Simulation summary

MnFe₆Co (space group I4/mmm), zinc on the iron site (Zn_Fe) (next to 8 Fe), 1 out of 24 by DFT (PBEsol) → unit cell dimension a 5.581 Å, c lattice constant 5.610 Å, ⟨d⟩ from the doped site to its 8 NNs 2.462 Å, change in average atomic volume 0.554 %